First-principles data

Calculations on ordered NbS$_{1.5}$Se$_{0.5}$ (#187) (P$\bar{6}$m2 chemical order, 20% hetero-pairs) with PET-OMAD-S (machine-learned potential) (remark: doubtful: it includes the strain energy of another functional's geometry) yield an energy relative to the P-6m2 order with 15% unlike pairs of -3.205 meV/atom.